Crystal; Space group; Method; Result
Ba4Mn3O7(BO3); Amm2; r2SCAN+U; "electron DOS effective mass 1.5 mₑ; effective density of states in the conduction band at room temperature 4.6e+19 per cm³; spacing of the two lowest conduction bands in the spin channel of the CBM 0.33 eV; hole eff. mass 4.9 mₑ; effective hole mass for density of states calculations 7.4 mₑ; effective density of states for holes at room temperature 5.1e+20 per cm³"
Ta3Al2; P4132; DFT (r2SCAN); "EFG tensor eigenvalue Vzz for Ta 12.0 ×10²¹ V/m²; (Vxx − Vyy)/Vzz at the Ta site 0.68; magnitude of the Ta quadrupole coupling constant 923 MHz; highest-frequency Ta NQR line 188 MHz; EFG tensor eigenvalue Vzz for Al -1.01 ×10²¹ V/m²; (Vxx − Vyy)/Vzz at the Al site 0.00"
W2O3(PO4)2; Pnnm; DFT (r2SCAN); "E_above_hull 14 meV atom⁻¹; cohesive energy (E_coh) 5.90 eV atom⁻¹; crystal density 5.30 g cm⁻³; formation enthalpy with spin-orbit coupling -2.289 eV atom⁻¹"
YScPtGa; Amm2; DFT (r2SCAN); "interband contribution to ε2 at 3 eV 9.5; interband contribution to ε2 at 5 eV 8.4"
C8H5LiO4; P21/c; hybrid DFT (HSE06); "computed smallest direct gap 4.34 eV; computed band gap with SOC 4.23 eV"
Hf4Au2CN; P-3m1; DFT (r2SCAN); "dNN(Hf–N) 2.26 Å; dNN(Hf–C) 2.28 Å; dNN(Hf–Au) 2.91 Å"
Fe5GeB2; I4/mcm; DFT (r2SCAN); "shear modulus G 114 GPa; tensile modulus 287 GPa; transverse contraction ratio 0.26; crystal density 7.55 g cm⁻³; K 194 GPa; universal anisotropy 0.32"
Nb2MoIr; P4/mmm; DFT (r2SCAN); "magnitude of the Mo quadrupole coupling constant 3.09 MHz; highest-frequency Mo NQR line 0.928 MHz"
BaGd2Mn2O7; P42/mnm; r2SCAN+U; "reflectivity for light of wavelength 450 nm 9 %; reflectivity for light of wavelength 550 nm 9 %; reflectivity for light of wavelength 633 nm 14 %; reflectivity for light of wavelength 650 nm 15 %"
Ti4Nb3Bi; P4/mmm; DFT (r2SCAN); "real part of the relative permittivity at 633 nm -1.5; imaginary dielectric function ε2(633 nm) 23"
CrAu12Zn3; P4/mmm; DFT (r2SCAN); "Cr 3d projected DOS at the Fermi level (states/eV per Cr atom) 0.38; Au 5d projected DOS at the Fermi level (states/eV per Au atom) 0.10; Zn 3d projected DOS at the Fermi level (states/eV per Zn atom) 0.003"
La2RuPt3Ga4; P-4m2; DFT (r2SCAN); E_f -0.98 eV atom⁻¹
LiIr; P-6m2; DFT (r2SCAN); "real part of the relative permittivity at 633 nm 7.9; imaginary dielectric function ε2(633 nm) 11"
YCrFe11; Imm2; DFT (r2SCAN); "plasma energy 3.14 eV; root-mean-square Fermi velocity 3.44 ×10⁵ m/s; ρ0 × λ 21.0 ×10⁻¹⁶ Ω m²; lowest free-carrier plasma energy 2.85 eV; largest principal value of ωp 3.39 eV; ρλ product along the best axis 18.9 ×10⁻¹⁶ Ω m²"
RbNa2As; Pmmn; r2SCAN+rVV10; energy spacing of the two uppermost valence bands 0.00 eV
ScMgAl2; Cmcm; DFT (r2SCAN); "real part of the relative permittivity at 633 nm 0.60; imaginary dielectric function ε2(633 nm) 26"
RaLaCl4; C2/c; r2SCAN+rVV10; "mean Ra Bader volume 30.4 Å^3; mean La Bader volume 21.9 Å^3; mean Cl Bader volume 31.5 Å^3"
Ti2Co3Ni3; Pmmm; DFT (r2SCAN); "EFG tensor eigenvalue Vzz for Ti 0.05 ×10²¹ V/m²; (Vxx − Vyy)/Vzz at the Ti site 0.72; magnitude of the Ti quadrupole coupling constant 0.300 MHz; highest-frequency Ti NQR line 0.061 MHz"
Ba2SnS3F2; Pnma; r2SCAN+SOC; "valence-band spin splitting 0.00 meV; α (VB spin splitting) 0.00 eV Å; conduction-band spin splitting 0.00 meV; conduction-band spin-splitting constant α 0.00 eV Å"
Mo6Mn6C; Fd-3m; r2SCAN+SOC; orbital moment μL of Mo for spins parallel to the a axis -0.006 μB
Y6PTe3Se2; C2/m; r2SCAN+rVV10; "EF-referenced center of mass of the occupied Te 5p partial DOS -4.15 eV; 4p-projected electron count per Se site in the occupied bands 4.6; EF-referenced center of mass of the occupied Se 4p partial DOS -5.16 eV"
ScCo6Zn6; Immm; DFT (r2SCAN); "plasma energy 4.11 eV; root-mean-square Fermi velocity 5.30 ×10⁵ m/s; ρ0 × λ 17.8 ×10⁻¹⁶ Ω m²; lowest free-carrier plasma energy 3.44 eV; largest principal value of ωp 5.12 eV; ρλ product along the best axis 13.2 ×10⁻¹⁶ Ω m²"
KCu2TcCl8; P-1; r2SCAN+rVV10 shifted to the HSE06 gap; "n(0) 2.28; optical permittivity ε_opt 5.19; index of refraction n for 589 nm light 2.19; birefringence in the long-wavelength limit 0.492; birefringence at 589 nm 0.450; threshold energy for direct absorption of 1 per micrometer 1.00 eV"
TiFeGe2; Pbam; DFT (r2SCAN); "mean Ti Bader volume 10.7 Å^3; mean Fe Bader volume 11.8 Å^3; mean Ge Bader volume 17.6 Å^3"
Ti5AlGe3; P63/mcm; DFT (r2SCAN); Fermi-level density of states 0.66 per eV per atom
YScRhCu; F-43m; DFT (r2SCAN); compression modulus 105 GPa
Y2Pt9Zn; P4/mmm; DFT (r2SCAN); "density of states at the Fermi energy including spin-orbit interaction 0.71 per eV per atom; cohesive energy including spin-orbit coupling 5.44 eV atom⁻¹"
K3PmTb2Te6; C2/m; r2SCAN+rVV10 shifted to the HSE06 gap; "refractive index along c* at a wavelength of 589 nm 2.59; index of refraction for b-polarized light (589 nm) 2.92; na(589 nm) 2.92"
Ca3CoNb2O9; P21/c; hybrid DFT (HSE06); computed smallest direct gap 3.77 eV
CaIrF6·2H2O; P21/c; DFT (r2SCAN); E_f -1.98 eV atom⁻¹
Gd2W3O12 (gadolinium tungstate); Pba2; DFT (r2SCAN); "mean atoms-in-molecules (AIM) charge on Gd 2.31 e; mean atoms-in-molecules (AIM) charge on W 2.98 e; mean atoms-in-molecules (AIM) charge on O -1.13 e"
PtGaSi; P4/nmm; DFT (r2SCAN); "mean atoms-in-molecules (AIM) charge on Pt -1.86 e; mean atoms-in-molecules (AIM) charge on Ga 0.60 e; mean atoms-in-molecules (AIM) charge on Si 1.25 e"